Calculated properties

BeZnSeTe (P3m1), -1% biaxial strain in the (0001) plane by DFT (PBEsol) -> elastic constant C33 143.8 GPa, elastic constant C44 27.12 GPa, energy relative to the unstrained cell 2.455 meV/atom, mean in-plane stress, positive in tension -1.480 GPa, Poisson's ratio (Hill average) 0.282, longitudinal speed of sound in a polycrystal 4.601 km/s
TaHfN2 (P-6m2) by PET-OMat-S (machine-learned potential) -> volume 11.1 Å³ per atom
Sn2Pt (Fm-3m), cell parameters taken from PtAl2 by optB86b-vdW -> density of states within about 0.2 eV of the Fermi level 0.285 states/eV per atom, mean Fermi velocity 7.823 10⁵ m/s
NbZrC (R3m) by DFT-LDA -> volume 14.9 Å³ per atom
wurtzite magnesium selenide (P63mc) by PET-OMAD-S (machine-learned potential) -> volume 26.1 Å³ per atom
rhombohedral aluminum carbide, pressure: 16 GPa by GW (G0W0 from PBE) -> calculated smallest direct gap 2.855 eV
tetragonal lanthanum dicarbide, pressure: 12 GPa by PET-OMat-S (machine-learned potential) (remark: without LO-TO splitting) -> highest zone-center phonon 1680 cm⁻¹
hexagonal close-packed yttrium, pressure: 2 GPa by PET-OMAD-S (machine-learned potential) (remark: without LO-TO splitting) -> highest zone-center phonon 131 cm⁻¹
MoCr3 (Fm-3m) by DFT (PBEsol) -> bulk modulus 277 GPa
ZrSiC2 (R3m) by DFT (PBEsol) (remark: doubtful: the cell is unstable against strain in DFT) -> elastic constant C11 283.6 GPa, elastic constant C12 93.87 GPa, elastic constant C13 96.83 GPa, elastic constant C33 362.8 GPa, elastic constant C44 -18.64 GPa
CsRb3Br4 (Pm-3m) by DFT (PBE) -> formation energy -1.84 eV per atom
Ti2RuCu (P4mm) by r2SCAN meta-GGA -> formation energy -0.22 eV per atom
sphalerite-type cadmium selenide, pressure: 3 GPa by GW (G0W0 from PBE) -> calculated smallest direct gap 1.414 eV; vs experiment: CdSe (sphalerite, F-43m) at ambient pressure: band gap = 1.7 eV (300 K, direct)
antifluorite Rb2Te (Fm-3m), -2% uniaxial strain along [001] by DFT (PBEsol) -> longitudinal speed of sound in a polycrystal 2.498 km/s, transverse speed of sound in a polycrystal 1.306 km/s, elastic Debye temperature 118.4 K
BeTe (F-43m), +1% uniaxial strain along [111] by PW91 -> calculated smallest direct gap 3.478 eV; vs experiment: unstrained BeTe (F-43m): smallest direct gap = 4.1 eV (298 K)
2H-aluminum nitride, pressure: 2 GPa by GW (G0W0 from PBE) -> calculated band gap 5.89 eV; vs experiment: AlN (P63mc) at ambient pressure: band gap = 5.9 eV